Computed values

## one Si atom replacing C in the vicinity of the SiO2/4H-SiC(11-20) interface, 3.8 Å into the 4H-SiC from interface 1, at a site bonded to 4 Si
r²SCAN results
remark: one site in one model; one charge is only metastable; the same calculation in HSE06 missed its lab check
ε(+2/+1) − E_VBM, 4H-SiC: -0.27 eV